DFT results

- triclinic O₆Ti₂Zr [P1]: HSE calculated minimum direct band gap 4.44 eV, calculated band gap including spin-orbit coupling 4.44 eV, mass per unit volume 4.83 g/cc, energy above the lowest-energy combination of other phases 46 meV atom⁻¹; vs experimental value: O6Ti2Zr (srilankite, Pbcn): density 4.77 g/cm³
- orthorhombic Ca₃CrN₃ [Cmcm]: HSE calculated minimum direct band gap 1.71 eV
- rhombohedral GdKO₂ [R3̄m]: HSE calculated minimum direct band gap 5.33 eV, calculated band gap including spin-orbit coupling 5.26 eV
- cubic AsS₃Sc₃ [I4₁32]: HSE calculated minimum direct band gap 0.77 eV, calculated band gap including spin-orbit coupling 0.70 eV